1. Co2Fe7 [#164], (0001) surface, 21.8 Å slab: DFT-LDA DOS within ~0.2 eV of EF 0.928 states/eV per atom, spin polarization near the Fermi level -9.63 %, maximum local spin moment 2.784 μB
2. SnCaN2 [#166], (10-10) surface, 9.5 Å slab: DFT (r2SCAN) surface formation energy 2.4 J/m²
3. RhTi2 [#139], Na-on-Rh substitution, on 1 of 9 sublattice sites: DFT (r2SCAN) unit cell dimension a 3.064 Å, cell length c 9.883 Å, average distance from the dopant site to its 8 nearest neighbors 2.731 Å, change in average atomic volume 1.728 %
4. Ga2CuSc2 [#127], neutral Sc-site vacancy, 30-atom host supercell: DFT (r2SCAN) DOS within ~0.4 eV of EF 0.653 states/eV per atom
5. Zn2Lu [#74]: PET-OMAD-S (machine-learned potential) average volume per atom 18 Å³ per atom
6. NbZrO4 [#12], (001) surface, 12.8 Å slab: r2SCAN-L (remark: doubtful: it includes the strain energy of another functional's geometry) surface formation energy 0.8 J/m²
7. Al2CaTe4, (100)-oriented film, ca. 12 Å thick, in the ordered crystal's own setting, outermost Te sites occupied by S: MS-B86bl EA 3.4 eV
8. AuAg5Zn6 [P-1], neutral Ag vacancy (site 1 of 3), 24-atom cell: DFT (r2SCAN) (remark: doubtful: the k-mesh, or the interpolation on it, may be too coarse) DOS within ~0.4 eV of EF 0.254 states/eV per atom
9. GeRhTe3, neutral Rh-site vacancy in a sheet, 30-atom host supercell: vdW-DF-C09 (remark: doubtful: a missing or small moment may come from starting with too little spin, or none) work function 4.9 eV
10. Al4ZnGeN6 [#8], neutral Zn-on-Al antisite (site 2 of 2), 36-atom host supercell: DFT (r2SCAN) calculated largest energy gap near the Fermi level 2.824 eV, calculated energy of the lowest unoccupied state relative to the highest occupied state 0.000 eV
11. Al2Si2O7, (010) film, about 12 Å thick (on the ordered crystal's own axes): DFT (PBEsol) valence band maximum below the vacuum level 7.6 eV
12. AgCsCl2 [#129], (100) surface, 7.4 Å slab: DFT (PBEsol) valence band maximum below the vacuum level 5.3 eV
13. ZrAg2Sr2S5 [#12]: DFT (PBEsol) lowest zone-centre optic mode frequency (negative when imaginary) 11.65 cm-1
14. Nb5Se4 [#87], Ru-on-Nb substitution (7-fold site), on 1 of 15 sublattice sites: DFT (PBEsol) DOS within ~0.4 eV of EF 0.571 states/eV per atom
15. Ni3Pt2 [#139], (110) surface, 5.7 Å slab: DFT (r2SCAN) total magnetic moment per atom 0.7 Bohr magnetons per atom
16. SiS [#36]: HSE06+D3(BJ) average volume per atom 21 Å³ per atom